DFT results

ZnInGaO4 [R3m], Fe on In's site, ordered model, charge +2, 3 unpaired electrons / DFT-PBEsol (remark: its small supercell probably lowers the symmetry) / 6th shortest Fe–O interatomic distance 1.96 Å / spring constant along the line from iron to the 6th closest oxygen atom 1.5 eV/Å²